Computed values

Compound & System & Theory & Remark & Quadrupole coupling C_Q of ¹⁷O [MHz] \\
\hline
amorphous InGaZnO4 of low density (4.75 g/cm³) & O atom (bonded to 2 Ga and 1 Zn; 2.79 Å from the defect) at an O vacancy holding one H (charge +1; as H on metal; the missing O was bonded to 2 In and 1 Ga; nearest metals Ga at 1.7 Å, In at 2.0 Å, In at 2.4 Å, Ga at 3.3 Å and Zn at 3.8 Å) & HSE06 on r2SCAN geometries & such values missed their lab check; a learned potential made the glass & 5.59 \\